First-principles data

With r2SCAN, we obtain for Tm2Be2GeO7 [P-421m] a shallow-donor binding energy in the hydrogenic effective-mass approximation of 57.4 meV, an effective donor Bohr radius a_D of 10.0 Å and a static dielectric constant for point-charge screening of 12.8.

Calculations on LiRh2Si2 [P4/mbm] (face: (2 1 1), rich: Si) with PBEsol yield a surface energy of the most stable (211) termination in the Si-rich limit of 1.30 J m⁻².

With r2SCAN, we obtain for BCoFe [Fmmm] a D_calc of 7.89 g/cc, a decomposition energy (negative if stable) of 45 meV per atom, an E_coh per atom of 5.39 eV/atom and a DOS at the Fermi level of 0.51 per eV per atom.

Calculations on Zn2SiO4-III [Pnma] with evGW0 yield a computed energy gap of 6.25 eV. As measured, Zn2SiO4 (willemite, R-3) has a band gap of 5.4 eV.

With r2SCAN, we obtain for the (21-31) surface of Ca3Ga3NbSi2O14 [P321] a surface energy per unit area of 1.22 J m⁻².

Calculations on the (001) surface of Sr4V3O10 [I4/mmm] with r2SCAN (remark: on (001), next to O and Sr) yield a r2SCAN activation energy for dissociation of adsorbed H2 of 0.30 eV, a kinetic barrier to dissociative adsorption of H2 gas with the r2SCAN meta-GGA of 0.198 eV, an E_FS(H2 dissociation, adjacent fragments, r²SCAN) of 0.17 eV and an energy of the H2 dissociation transition state with the r2SCAN functional of 0.20 eV.

With r2SCAN+rVV10, we obtain for Cd5SeS4 [R3m] a volume per atom of 25.7 A^3/atom.

Calculations on a N5Sc4Ti(31-2) slab [C2/m] with RPBE (remark: on (31−2), with the saddle 0.26 eV below the gas) yield an activation barrier E_a for dissociating gaseous H2O on the surface, calculated with the RPBE functional of 0.00 eV.

With B3LYP, we obtain for O24Pb7PdZr8 [Cm] a computed energy gap of 2.77 eV.

Calculations on an Al5HfTi2(114) slab [I4/mmm] with r2SCAN yield an E_vac − E_F of 4.38 eV.

With the study of a defect (r2SCAN, against HSE06's band edges), we obtain for Co on Si's site in tetragonal SiS2 [I-42d] an E_form (mid-gap Fermi level, growth conditions favoring the defect) of 1.20 eV.

With HSEsol, we obtain for AgCuHgSe4Si [I-4] a computed min. direct gap of 0.91 eV and a D_calc of 6.36 g/cc.

With r2SCAN, we obtain for Ne at an interstitial site in Cu5Mg [R32] (remark: with the framework broken) a binding energy of a single interstitial Ne atom of -4.12 eV.

With HSE06+D3, we obtain for Bi14S8Te13 [R3] a volume per atom of 29.4 A^3/atom.

Calculations on Cs2S3Si [C2/m] with a fit to the RPA's screening (on r2SCAN's bands) yield a screening wavenumber of 1.19 Å⁻¹.

With r2SCAN, we obtain for a neutral missing O atom in BiO9Ta3 [Pnma] (O-rich) a formation energy of 4.58 eV.